First-principles data

Formula & Space group & System & Theory & Remark & CBM depth below vacuum [eV] \\
\hline
rhombohedral strontium dithionate & R3, no. 146 & sheet, thickness of 2 layers & r²SCAN & - & 1.98 \\
ilmenite-type zinc metatitanate & R-3, no. 148 & (10-11) facet, film thickness 4.2 Å & HSE & - & 2.47 \\
orthorhombic ordered Si0.5Ge0.25Sn0.25 & Ama2, no. 40 & (100) facet, 12.1-Å-thick slab passivated with hydrogen & rev-vdW-DF2 & - & 3.93 \\
MgHf2O5 & Cmcm & (010) surface, 10.3 Å film & LAK & - & 3.71 \\
HfPtS4 & C2/m & sheet, 2 layers & r2SCAN+D3(BJ) & - & 4.98 \\
Pt3TeS4Se & - & neutral Te antisite on the Se site (TeSe) in a sheet, 36-atom supercell & HISS & doubtful & 3.69 \\
InSbSeTe2 & - & neutral vacancy on the Te sublattice (VTe) (next to 3 In) in a sheet, 35-atom supercell & EV93 & doubtful & 3.99 \\
hexagonal calcium nitride chloride & P6_3/mmc, no. 194 & (11-20) facet, film thickness 9.0 Å & GGA-PBEsol & - & 1.80 \\
cubic SrAuP & P2_13, no. 198 & (001) facet, film thickness 13.1 Å & rev-vdW-DF2 & - & 3.84 \\
monoclinic Hf2TiS2Se4 & C2/m, no. 12 & sheet, layer count 1 & r2SCAN+D3(BJ) & - & 5.40 \\
Zn5SeTe4 & Cm & (010) surface, 6.4 Å film & HSE & - & 3.39 \\
monoclinic RhNbO4 & P2/c, no. 13 & (010) facet, film thickness 11.4 Å & r²SCAN & - & 5.73 \\
orthorhombic CuBiSF2 & Cmcm, no. 63 & (110) facet, film thickness 14.7 Å & r2SCAN+SOC & - & 3.68 \\
Li6UO6 & R-3m & (10-11) surface, 15.5 Å film & r²SCAN & - & 2.58 \\
trigonal PbB2O3F2 & P31m, no. 157 & sheet, layer count 1 & HSE & doubtful & 7.03 \\
AgZnVO4 & I-4 & (100) surface, 5.1 Å film & HSE & - & 3.94 \\